Crystal  System  Method  Remark  Segregation energy relative to the film center (negative = favorable) [eV per Al]
unsupported ultrathin film of rutile-phase GeO2 (P42/mnm) consisting of 6 cation planes parallel to (110)  2 Al_Ge and 1 V_O in a bare 2×1 cell of 36 Å², dopants in the first subsurface cation layer  r²SCAN+rVV10  this method missed its lab check  -0.133
polar o-phase (Pca21) HfO2 (100) film with 6 layers of metal ions and vacuum on both sides  c-axis polarization, clean 1×2 cell, 1 substitutional Al on Hf and 1 substitutional F on O per 51 Å² cell, dopants in the second layer of cations  r²SCAN+rVV10  this method missed its lab check; includes a lasting rearrangement of the host; the doped film is only metastable with the dopants in the middle; includes a rearrangement of a face with the dopants in the middle  -0.523
m-ZrO2 (-111) slab in vacuum (P21/c, 6 cation layers)  unpassivated, 1 Al_Zr and 1 F_O per 44 Å² cell, sited in the outermost cation layer  LDA on r²SCAN+rVV10 geometries  the same calculation in r2SCAN+rVV10 missed its lab check  -0.928
freestanding anatase (I41/amd) TiO2 (101) slab with 6 cation layers  2×1 lateral cell (39 Å²), no adsorbates, 1 substitutional Al at Ti sites and 1 H_i, dopants in the subsurface cation layer  r²SCAN+rVV10  this method missed its lab check  -0.090